Calculated properties

When the reaction N-H* + HfCp(NMe2)3 → N-Hf(C5H5)(NMe2)2* + HNMe2 (HfCp(NMe2)3 = (cyclopentadienyl)tris(dimethylamido)hafnium) at a full inhibitor layer of benzotriazole (bound by benzotriazole + NH2* → C6H4N3* + NH3; 3.4 per nm²) on a-Si3N4 slab terminated by NH2 (4.3 nm⁻²) and NH (4.3 nm⁻²) (1.16 nm² surface unit cell, gas-phase pressure of 10 Pa) is calculated with transition-state theory on r2SCAN+rVV10 (remark: not checked against measurements; from a constrained structure, not a true saddle; its edge-sharing tetrahedra may be unusually reactive; one patch of a glass that a learned potential made; the slab has a lower form; with estimated vibrations), the log10 of the prefactor of the reaction from the adsorbed state in s⁻¹ (250 °C) is 11.0 and the log10 of the rate constant of the reaction from the adsorbed state in s⁻¹ (250 °C) is -41.2. We ran transition-state theory on r2SCAN+rVV10 on the reaction Ru(EtCp)2 → Ru(EtCp)* + EtCp* (Ru(EtCp)2 = bis(ethylcyclopentadienyl)ruthenium) at a full inhibitor layer of trimethoxy(propyl)silane (bound by Si(nPr)(OMe)3 → SiC5H13O2* + CH2O* + ½ H2; 2.0 per nm²) on clean tungsten (110) surface (1.48 nm² surface unit cell, gas-phase pressure of 10 Pa) (remark: not checked against measurements; a structure isn't fully relaxed; from a constrained structure, not a true saddle; includes a rearrangement of the surface; the inhibitors move aside, over an unknown barrier; with estimated vibrations) and found that its log10 of the prefactor of the reaction from the adsorbed state in s⁻¹ (250 °C) is 12.6 and its log10 of the rate constant of the reaction from the adsorbed state in s⁻¹ (250 °C) is -27.1. When the reaction MoCl5 → MoCl4* + Cl* at a full inhibitor layer of butylphosphonic acid (bound by BuPO3H2 + OH* → PC4H10O3* + H2O; 1.4 per nm²), less one molecule per cell, on amorphous WO3 surface bearing 4.1 OH groups per square nanometer, a model of the native oxide on W metal (1.46 nm² surface unit cell, gas-phase pressure of 10 Pa) is calculated with transition-state theory on r2SCAN+rVV10 (remark: not checked against measurements; an unconfirmed saddle; one patch of a glass that a learned potential made; with estimated vibrations), the log10 of the prefactor of the reaction from the adsorbed state in s⁻¹ (400 °C) is 13.8 and the log10 of the rate constant of the reaction from the adsorbed state in s⁻¹ (400 °C) is 12.6. We ran transition-state theory on r2SCAN+rVV10 on the reaction SiMe2(nBu)(NMe2) → SiMe2(nBu)* + NMe2* (SiMe2(nBu)(NMe2) = butyl(dimethylamino)dimethylsilane) on clean ruthenium (0001) surface (1.01 nm² surface unit cell, gas-phase pressure of 10 Pa) (remark: this method missed its lab check on sticking probabilities; a lower path may exist; crowded by its periodic images; with estimated vibrations) and found that its log10 of the prefactor of the reaction from the adsorbed state in s⁻¹ (250 °C) is 12.2 and its log10 of the rate constant of the reaction from the adsorbed state in s⁻¹ (250 °C) is 2.5.